Computed values

Crystal & Space group & System & Method & Remark & Result \\
\hline
CHf & Fm$\bar{3}$m, No. 225 & point defect Ga$_{\mathrm{i}}$ & DFT-r2SCAN & - & Bader charge on Ga 0.72 e; magnetic moment on the Ga atom 0 μB; Ω$_{rel}$ 19.4 Å3; nearest Ga–C separation 2.01 Å; nearest Ga–Hf separation 2.36 Å \\
Ga substituting for Zr in amorphous Cu$_{50}$Zr$_{50}$ & - & mean over sites & DFT-r2SCAN & a learned potential made the glass & Bader charge of Ga -0.44 e; V$_{Bader}$(Ga) 18.8 Å3; magnetic moment on Ga 0 μB; nearest-neighbour distance from Ga 2.61 Å \\